Simulation summary

r2SCAN+rVV10 predicts that diamond(111), with one H on each top C atom, after replacing 18.3 H per nm² by F (0.88 nm² cell) (remark: this method missed its lab check on level shifts) has a shift of the vacuum level from the unmodified surface, relative to the potential deep in the slab of 4.69 eV.
DD-PBE0 on r2SCAN geometries predicts that an additional cobalt atom in the amorphous La₂Hf₂O₇ matrix (q = 0, average of the lowest-energy sites of the cells) (remark: not checked against measurements; a learned potential made the glass; the glass settled further in some cells) has a dissolution energy with respect to a free Co atom of -1.37 eV.